M-phase (P21/c) HfO₂ (110) film with 8 layers of metal ions and vacuum on both sides, with 3 NH3 taken up on each face per 38 Å² cell; r2SCAN on r2SCAN+rVV10 geometries (remark: not checked against measurements); surface energy (mean of both faces, relative to the crystal and free NH3 at 0 K): 0.3 J/m²; energy relative to the bulk monoclinic (P21/c) phase and free NH3 at 0 K: 93.7 meV per cation; energy change from the bare film (per NH3 taken up, negative if favorable): -1.060 eV
InGaZnO4 (P2/m), Li on Zn's site next to N on O's site, Ga and Zn ordered in rows, charge -1, spin 1/2, on the O site with 2 Ga and 2 Zn at a mean 2.03 Å, about Cs symmetry, nucleus: Li with 4 O at 1.89 to 2.03 Å, part of the defect, 2.57 Å from the atom with the most spin; HSE06; isotropic ⁷Li hyperfine coupling a: -0.78 MHz; axial ⁷Li hyperfine coupling b (A∥ = a + 2b): 2.05 MHz; quadrupole coupling eQVzz/h of ⁷Li: 0.07 MHz; net spin on the atom (in its Voronoi cell): 0.010 electrons
amorphous Si₃N₄ surface with 4.3 NH₂ nm⁻² and 4.3 NH nm⁻², reaction Ru(tmm)(CO)3 → Ru(tmm)(CO)2* + CO (Ru(tmm)(CO)3 = tricarbonyl(trimethylenemethane)ruthenium) at a full inhibitor layer of butyltrihydroxysilane (bound by Si(nBu)(OH)3 + NH2* → SiC4H11O3* + NH3; 3.4 per nm²), 1.16 nm² cell; ωB97M-V//r2SCAN+rVV10 (remark: not checked against measurements; from a constrained structure, not a true saddle; its edge-sharing tetrahedra may be unusually reactive; one patch of a glass that a learned potential made; the slab has a lower form); transition-state energy (relative to the separated reactants): 3.46 eV; activation barrier (from the adsorbed state): 4.08 eV; shift of the transition-state energy by the inhibitor (inhibited less uninhibited surface, each at its best site): 2.61 eV
methylated amorphous SiO₂ as a model for SiOCH, with 2.8 Si–CH₃ nm⁻² and 1.4 OH nm⁻², reaction O-H* + SiMe3(OMe) → O-SiMe3* + MeOH (SiMe3(OMe) = methoxytrimethylsilane), 1.45 nm² cell, gas at 10 Pa; transition-state theory on HSE06-D3(BJ)//r2SCAN+rVV10 (remark: r2SCAN+rVV10 missed its lab check on sticking probabilities; one patch of a glass that a learned potential made; the slab may have a lower form); Arrhenius activation energy of the reaction from the adsorbed state (250 °C): 1.46 eV; log10 of the rate constant of the reaction from the adsorbed state in s⁻¹ (250 °C): -2.4; log10 of the reverse rate constant in s⁻¹ (250 °C): -2.9; log10 of the reaction probability per collision (250 °C): -12.2
splitting of HCOOH* into HCO* and OH* on the (110) face of molybdenum with preadsorbed chlorine at 5.3 × 10¹⁴ cm⁻², 1.12 nm² cell; RPBE//rev-vdW-DF2 (remark: not checked against measurements; the layer rearranges into a higher form than its reference, and a lower one may exist); reaction energy (each species adsorbed separately): -1.18 eV
single Mo adatom on the Ru_0.75Sn_0.25 top layer of Ru(0001); transition-state theory on r2SCAN+rVV10 with PBEsol's prefactor (remark: not checked against measurements; the slab's magnetism may be an artefact; the added element's arrangement is assumed); rate per path of hopping in the easiest direction (25 °C): 4.1e-16 s⁻¹; rate per path of hopping in the easiest direction (100 °C): 1.7e-10 s⁻¹; rate per path of hopping in the easiest direction (250 °C): 0.00040 s⁻¹; rate per path of hopping in the easiest direction (400 °C): 1.4 s⁻¹
Si(111) covered by 1 ML F (one per top Si atom), etch step (*Si)3Si• + SF4(g) → (*Si)3SiF + SF3(g) (the dangling bond taking F from SF4), 1.15 nm² cell; HSE06-D3(BJ)//r2SCAN+rVV10 with a CCSD(T) cluster correction (remark: this method missed its lab check on barriers; semilocal DFT tends to lower or remove radicals' barriers); activation barrier (from the adsorbed state): 0.40 eV; transition-state energy (relative to the separated reactants): 0.12 eV; reverse barrier (from the adsorbed products): 1.86 eV; overall barrier (largest rise from any state to a later one, desorption included): 0.40 eV
PH₃ on Ir(111); r2SCAN+rVV10//rev-vdW-DF2 (remark: the same calculation in rev-vdW-DF2 missed its lab check; some starts fell apart, so it may be short-lived); adsorption energy (negative if bound): -2.20 eV